Calculated properties

1. orthorhombic Ag2CoCu (Pmm2): PET-OMat-S (machine-learned potential) energy of formation 0.3 eV/atom